DFT results

## Mg-doped Si3Ge (P-4m2, 2.08% of Si sites substituted, 7.5×10²⁰ cm⁻³), ordered alloy, periodic array of neutral dopants, site beside 2 Si and 2 Ge, at the undoped r2SCAN lattice, site symmetry mm2, no spin-orbit coupling
HSE06 on r2SCAN geometries results
remark: not checked against measurements; unreliable, as the coarse k-mesh may polarize the carriers falsely; its carriers are neither clearly free nor bound
net magnetisation per impurity atom: 0.80 Bohr magnetons
spin magnetic moment at the Mg site: 0.02 Bohr magnetons
magnetization on the sites adjacent to Mg: 0.20 Bohr magnetons